Calculated properties

r2SCAN meta-GGA run on Y₅Co₂Pd in I4/mcm finished: principal component of the electric field gradient at the cobalt site = 3.52 ×10²¹ V/m², Co quadrupolar asymmetry parameter η_Q = 0.88, magnitude of C_Q(Co) = 35.8 MHz, highest Co NQR frequency = 7.03 MHz, principal component of the electric field gradient at the palladium site = -5.79 ×10²¹ V/m², Pd quadrupolar asymmetry parameter η_Q = 0.52
r2SCAN meta-GGA run on YSc₂In in Immm finished: principal component of the electric field gradient at the indium site = -2.82 ×10²¹ V/m², In quadrupolar asymmetry parameter η_Q = 0.60, magnitude of C_Q(In) = 52.6 MHz, highest In NQR frequency = 8.50 MHz